crystal, symmetry, system, functional, remark, formation energy [eV]
Ga₂Al₂P₃As, "Cmm2, no. 35", "neutral Al-on-As antisite defect, 32-atom supercell, referenced to the pure elements", r2SCAN, -, 3.84
MgZn3Si2O8, Imm2, "neutral O vacancy (next to 1 Si and 3 Zn), 28-atom cell, from the pure elements", r2SCAN, -, 4.85
HgZn5S4Se2, P1, "neutral Hg-on-S antisite (site 1 of 4), 24-atom cell, from the pure elements", HSE06, doubtful: it includes the strain energy of another functional's geometry, 4.77
ZnAl, "P4/nmm, no. 129", "neutral C interstitial defect, supercell size: 32 atoms, chemical potential limit: Al-rich", PBEsol, doubtful, 1.36
Sc5GaTe4, I4/m, "neutral Sc vacancy (next to 1 Ga and 5 Te), 30-atom cell, from the pure elements", HSE06, doubtful: it includes the strain energy of another functional's geometry, 1.10
Hf₅ZrRu₆, "Cmmm, no. 65", "neutral Zr-on-Hf antisite defect (site 3 of 3), 36-atom supercell, referenced to the pure elements", optB88-vdW, doubtful: it includes the strain energy of another functional's geometry, 0.30
InGa₅Al₂Sb₈, "P1, no. 1", "neutral Sb-site vacancy (site 2 of 8), 32-atom supercell, referenced to the pure elements", optB88-vdW, doubtful: it includes the strain energy of another functional's geometry, 1.55
SnPt₂S₂Se₄, "C2/m, no. 12", "neutral Sn-on-Pt antisite defect, 27-atom supercell, referenced to the pure elements", LDA, doubtful: it includes the strain energy of another functional's geometry, 0.00
W₃Mo₃Ru₇, "R3m, no. 160", "neutral Mo-site vacancy (next to 2 Mo and 6 Ru), 52-atom supercell, referenced to the pure elements", r2SCAN, -, 3.01
SrMgIn₂Al, "I4̄m2, no. 119", "neutral Al-site vacancy, 25-atom supercell, referenced to the pure elements", PET-OMat-S (machine-learned potential), -, 0.96
Y₈Te, "P6̄2m, no. 189", "neutral Te self-interstitial, supercell size: 27 atoms, chemical potential limit: Y-rich", r2SCAN, -, 2.10
MgIrRhAl, "F4̄3m, no. 216", "neutral Al-site vacancy, 32-atom supercell, referenced to the pure elements", r2SCAN+D3(BJ), -, 5.71
Ti₃Ni₄Si₄, "C2/m, no. 12", "neutral Si-site vacancy (9-fold site), 33-atom supercell, referenced to the pure elements", PET-OMat-S (machine-learned potential), -, 3.07
β-CsBiS₂, -, "neutral S-site vacancy (6-fold site), 32-atom supercell, referenced to the pure elements", r2SCAN, -, 1.82
Y₂In₃Al₃N₈, "P4̄, no. 81", "neutral In-on-Al antisite defect (site 1 of 2), 32-atom supercell, referenced to the pure elements", BLYP, doubtful: it includes the strain energy of another functional's geometry, 4.04
BaZnIn₆, "P4/mmm, no. 123", "neutral H interstitial defect, 32-atom supercell, referenced to the pure elements", PBEsol, -, 0.48
Zr₂Ti₃CrN₆, "Amm2, no. 38", "neutral Ti-site vacancy (site 3 of 3), 24-atom supercell, referenced to the pure elements", r2SCAN, doubtful: it includes the strain energy of another functional's geometry, 2.94
ZnPSeS₂, -, "neutral Se-on-S antisite defect in a sheet, 30-atom supercell, referenced to the pure elements", SCAN, doubtful: it includes the strain energy of another functional's geometry, 0.34
VW7, P4/mmm, "neutral H interstitial, 32-atom cell, V-rich", PET-OMAD-S (machine-learned potential), -, 0.43
ScPt₅P, "P4/mmm, no. 123", "neutral Sc-site vacancy, 28-atom supercell, referenced to the pure elements", LDA, doubtful: it includes the strain energy of another functional's geometry, 5.78
ZrTiAs2, R3m, "neutral As-on-Zr antisite, 28-atom cell, from the pure elements", vdW-DF-cx, doubtful: it includes the strain energy of another functional's geometry, 3.22
Sr₂Cu₆As₅, "I4/mmm, no. 139", "neutral Sr self-interstitial, 26-atom supercell, referenced to the pure elements", PET-MAD-S 1.6 (machine-learned potential), -, 1.39
SrI₄, "P1̄, no. 2", "neutral I-site vacancy (next to 2 I and 1 Sr), supercell size: 30 atoms, chemical potential limit: Sr-rich", PET-OMat-S (machine-learned potential), -, -0.55
Mg₃Pd₁₂Ga, "P4/mmm, no. 123", "neutral Pd-site vacancy (site 4 of 5), 32-atom supercell, referenced to the pure elements", r2SCAN, -, 1.24
Al₄Ta₂C₅, "C2/m, no. 12", "neutral C-site vacancy (next to 4 Al), 33-atom supercell, referenced to the pure elements", MACE-MPA-0 (machine-learned potential), -, 0.91
Ca₃Cu₇Zn₂, "C2/m, no. 12", "neutral Cu-site vacancy (6-fold site), 36-atom supercell, referenced to the pure elements", PBEsol, -, 1.16
NbGaF₆, "R3̄, no. 148", "neutral Ga-site vacancy, 32-atom supercell, referenced to the pure elements", SevenNet-l3i5 (machine-learned potential), doubtful, 1.44
Ti₄Cu₃Al, "P4mm, no. 99", "neutral Cu-site vacancy (site 3 of 3), 32-atom supercell, referenced to the pure elements", r2SCAN, -, 1.26
Mg₂Zr₄CN, "P3̄m1, no. 164", "neutral N-on-C antisite defect, 32-atom supercell, referenced to the pure elements", TM, doubtful: it includes the strain energy of another functional's geometry, -1.86
ZrTiV₂Si₈, "P1, no. 1", "neutral N interstitial defect, 36-atom supercell, referenced to the pure elements", HSE06, doubtful: it includes the strain energy of another functional's geometry, 0.53
NiAgCu₂Al₆, "Cm, no. 8", "neutral Ag-on-Al antisite defect (site 3 of 6), 30-atom supercell, referenced to the pure elements", r2SCAN+rVV10, -, 0.24
Ni₄Ga₃Ge, "R3, no. 146", "neutral Ga-on-Ni antisite defect (next to 6 Ga, 1 Ge and 6 Ni), 32-atom supercell, referenced to the pure elements", r2SCAN, -, 2.10